- amorphous SiO2 with 4.1 OH/nm², band of the symmetric N-C stretch of CH3 bonded to N (one mode per cell) at the reacting site before the step O-H* + (O)2Hf(C5H5)(NMe2)* → (O)3Hf(C5H5)* + HNMe2 (earlier: HfCp(NMe2)3 binds at O-H and loses NMe2 as HNMe2, then the grafted group loses NMe2 as HNMe2 to another O-H), supercell cross-section 1.5 nm²: rev-vdW-DF2 (remark: such values missed their lab check in r2SCAN+rVV10; one small patch, and a learned potential made the glass) harmonic normal-mode frequency 941 1/cm